Compound  Case  Functional  Remark  Internuclear distance of the carbon-hydrogen bond [Å]  d_C-C [Å]  Internuclear distance of the carbon-hafnium bond [Å]  Height z (z = 0 at the top heavy atom of the adsorbate-free surface) [Å]
hydroxylated α-cristobalite SiO2(101) (single silanols, 4.9 OH/nm²)  C atom (in C7H12HfNO; bonded to H, 2 C and Hf; one of 5 alike) of the adsorbed product of the step O-Hf(C5H5)(NMe2)2* + H2O → O-Hf(C5H5)(NMe2)(OH)* + HNMe2 (earlier: HfCp(NMe2)3 binds at O-H and loses NMe2 as HNMe2), 0.61 nm⁻² coverage  r2SCAN+rVV10  the product may have lower forms  1.08  1.42  2.49  1.9